DFT results

Cu2MnSiS4 (Pmn21), at 300 K by r2SCAN -> cubic force at classical thermal amplitudes (% of harmonic) 21, four-phonon share of heat-carrying phonon scattering in per cent 13, percentage contribution of tunneling to thermal conductivity 4
Sr2MnPdO6 (R-3) by r²SCAN+U -> one-dimensional rms displacement of Sr atoms at 0 K 0.039 Å, one-dimensional rms displacement of Mn atoms at 0 K 0.036 Å, one-dimensional rms displacement of Pd atoms at 0 K 0.028 Å, one-dimensional rms displacement of O atoms at 0 K 0.061 Å
YNbO2(TeO3)2 (Cmce) by r2SCAN -> first-neighbor distance r(Nb–O) 1.80 Å, first-neighbor distance r(Te–O) 1.86 Å, first-neighbor distance r(Y–O) 2.32 Å
MoO(SO4) (P-1) by r²SCAN+U (remark: without LO-TO splitting) -> maximum zone-center phonon frequency (no LO-TO splitting) 1161 cm^-1
SrGaF5 (C2/c), holes by HSE06+SOC (remark: The holes are so heavy that they may hop rather than move in bands, which the calculation assumes) -> Seebeck coefficient at 600 K and a carrier concentration of 1e+18 cm⁻³ 874 uV/K, Seebeck coefficient at 600 K and a carrier concentration of 1e+19 cm⁻³ 675 uV/K, Seebeck coefficient at 600 K and a carrier concentration of 1e+20 cm⁻³ 477 uV/K, Seebeck coefficient at 600 K and a carrier concentration of 1e+21 cm⁻³ 279 uV/K
L-antimony(III) oxyfluoride, T = 300 K by r²SCAN+rVV10 -> phonon frequency at which cumulative κ_lat reaches 50% of the total 67 cm^-1, phonon frequency at which cumulative κ_lat reaches 90% of the total 427 cm^-1
Sr2FeAsO6 (Fm-3m) by r²SCAN+U (remark: without LO-TO splitting) -> maximum zone-center phonon frequency (no LO-TO splitting) 771 cm^-1
TaAs2 (C2/m) by HSE06+SOC -> intrinsic carrier concentration ni at T = 300 K 2.8e+19 cm⁻³, intrinsic carrier concentration ni at T = 600 K 6.9e+19 cm⁻³, intrinsic carrier concentration ni at T = 900 K 1.2e+20 cm⁻³